Calculated properties

Task: estimate the PBEsol ΔSCF on r²SCAN+rVV10 geometries result for an N atom (in C6H19N2Si, which has no bond to the surface; bonded to 2 C and Si) of reacted SiMe2(NMe2)2 (turned into C6H19N2Si (with H from the slab, with no bond to the surface)) on hydroxyl-covered anatase TiO₂(001) with a terminal OH density of 4.7 × 10¹⁴ cm⁻² (coverage 0.78 per nm²) (remark: its lab check passed, but had no case like this; the real surface's full reconstruction is left out; other products may be lower).
Answer: core-level N 1s binding energy (from the vacuum level of the adsorbate-free surface, calibrated to one measured line) 404.75 eV